Q: What does RPBE//rev-vdW-DF2 give for the cleavage of surface-bound acetylacetonate into adsorbed CH₃C(O)CHC(CH₂)O and one hydrogen adatom on the (101̄5) face of Ru (acac: acetylacetonate)?
A: The intrinsic activation energy of the surface step, from the adsorbed reactant is 0.85 eV.

Q: What does optB88-vdW//rev-vdW-DF2 give for the reaction MoO2I2* → MoO2I* + I* on Mo(110) precovered with 8.9 C per nm² (1.12 nm² cell) (remark: the same calculation in rev-vdW-DF2 missed its lab check on clean surfaces' barriers; the surface itself rearranges; the layer rearranges into a higher form than its reference, and a lower one may exist; it may split as it lands; the layer has a lower arrangement that the search missed; may include a further rebuilding of the surface; the top lies below the separated reactants or products)?
A: The intrinsic activation energy of the surface step, from the adsorbed reactant is 0.14 eV.

Q: What does RPBE//rev-vdW-DF2 give for CH₃CH₂CH₂C* dissociation to CH₂CH₂CH₂C* + H* at the (111) surface of iridium?
A: The intrinsic activation energy of the surface step, from the adsorbed reactant is 1.10 eV.

Task: estimate the r2SCAN+rVV10//rev-vdW-DF2 result for the reaction Rh(EtCp)(CO)* → Rh(CO)* + (EtCp)* on Rh(111) (remark: the same calculation in rev-vdW-DF2 missed its lab check; DFT didn't follow the whole path; the slab's lower magnetic state isn't used).
Answer: intrinsic activation energy of the surface step, from the adsorbed reactant 0.67 eV